Simulation summary

AlN [Fm-3m] / SCAN / calculated VBM–CBM gap: 5.42 eV [measured: AlN (phase not stated): band gap 6.0 eV (gate dielectric)]
BiSbSeTe2 [Pm], +3% shear strain between [010] and [100] / GLLB-SC / calculated VBM–CBM gap: 0.25 eV
CuGaOTe [P3m1] / SCAN / calculated VBM–CBM gap: 0.00 eV
alpha-thallium, at 1.5 GPa / LDA / calculated VBM–CBM gap: 0.00 eV [measured: Tl (P63/mmc) at ambient pressure: band gap 0 eV (a metal, no gap)]